{"compound": "Mo2GaC", "space_group": "R3m", "method": "PET-OMAD-S (machine-learned potential)", "ΔHf [eV atom⁻¹]": -0.19}
{"compound": "Sc3ZrAs2", "space_group": "P-4m2", "method": "HSE06 hybrid DFT", "remark": "doubtful: it includes the strain energy of another functional's geometry", "ΔHf [eV atom⁻¹]": -1.07}
{"compound": "Ti3S3Se2Te", "space_group": "P3m1", "method": "SevenNet-l3i5 (machine-learned potential)", "remark": "doubtful: it includes the strain energy of another functional's geometry", "ΔHf [eV atom⁻¹]": -1.14}
{"compound": "HfRuAl2", "space_group": "F-43m", "method": "vdW-DF-cx", "remark": "doubtful: it includes the strain energy of another functional's geometry", "ΔHf [eV atom⁻¹]": -0.47}